DFT results

When BaF6NiZn in P312, no. 149 is calculated with HSE06 (remark: doubtful: two programs disagree under PBEsol), the calculated band gap is 6.2 eV.
We ran TPSSh on GeSi2 in I41/amd (at 1 GPa) and found that its calculated band gap is 1.0 eV.